Computed values

In2AlN3 (#36) by DFT (PBEsol) => distance from In to its farthest first-shell neighbor 2.165 Å